DFT results

Task: estimate the DFT-r2SCAN result for the 193Ir nuclear gamma resonance (NGR) spectrum of Ga$_3$Ir$_2$Ca in Cmcm, orthorhombic.
Answer: Ir isomer shift δ (vs. Ir metal) -0.31 mm/s

Q: What does r2SCAN+U give for CaPuP$_2$O$_8$ in C2/m, monoclinic?
A: The volume per atom is 13.5 Å³ per atom.

Task: estimate the DFT-r2SCAN result for In$_3$Sr in Cmcm, orthorhombic.
Answer: Drude plasma frequency 4.16 eV, rms band velocity at the Fermi level 7.28 ×10⁵ m/s, interconnect figure of merit ρλ 22.3 ×10⁻¹⁶ Ω m², lowest plasma frequency ω$_p$ 3.67 eV, ω$_p$,max 4.39 eV and best-axis ρλ 20.3 ×10⁻¹⁶ Ω m²

Task: estimate the DFT-HSE06 result for Ta$_2$SrBaO$_7$ in Immm, orthorhombic.
Answer: computed E$_g$ (direct) 4.21 eV, computed E$_g$ (with SOC) 3.74 eV and computed minimum direct band gap with spin-orbit coupling 4.16 eV

Q: What does DFT-r2SCAN give for Mg2AuInS4 in I-42m?
A: The electron DOS effective mass is 0.21 m_e, the effective conduction band density of states (300 K) is 2.4e+18 cm⁻³, the gap to the next-higher conduction band is 1.86 eV, the effective hole mass is 1.4 m_e, the valence band DOS mass is 4.4 m_e and the effective density of states for holes at T = 300 K is 2.3e+20 cm⁻³.

Q: What does DFT-HSE06 give for AuNa$_2$K$_3$P$_2$ in P6$_3$/mmc, hexagonal?
A: The computed E$_g$ (direct) is 1.25 eV, the computed E$_g$ (with SOC) is 1.20 eV and the computed minimum direct band gap with spin-orbit coupling is 1.20 eV.

Q: What does r2SCAN+U give for MoTaCa$_2$O$_6$ in P2$_1$/m, monoclinic?
A: The mean Bader atomic volume of calcium is 11.6 Å^3, the mean Bader atomic volume of tantalum is 9.0 Å^3, the mean Bader atomic volume of molybdenum is 12.1 Å^3 and the mean Bader atomic volume of oxygen is 13.1 Å^3.

Q: What does r2SCAN+rVV10 give for BAsSe$_4$ in I$\bar{4}$, tetragonal?
A: The d$_{NN}$(B–Se) is 2.05 Å and the d$_{NN}$(As–Se) is 2.37 Å.

Q: What does DFT-HSE06 give for V$_2$TiS$_4$ in C2/m, monoclinic?
A: The computed electronic band gap is 0.51 eV.

Task: estimate the r2SCAN+U result for LiMoF6 in C2/m.
Answer: formation energy -2.82 eV/atom

Q: What does DFT-r2SCAN give for Zn$_4$AgY$_5$ in P4/mmm, tetragonal?
A: The ρ × λ (worst axis) is 18.9 ×10⁻¹⁶ Ω m².

Q: What does DFT-r2SCAN give for AlGaLa in C2/m, monoclinic?
A: The real part of the dielectric function at 633 nm is 1.2 and the imaginary part of the relative permittivity at 633 nm is 25.